DFT results

## PtRuO4 (P2_1/c), (010) face, film thickness 6.7 Å
HSE06 results
remark: doubtful: it includes the strain energy of another functional's geometry
surface formation energy: 2.08 J m-2

## Ge9C (Imm2), (100) surface, 7.7 Å film
r²SCAN results
surface formation energy: 1.03 J m-2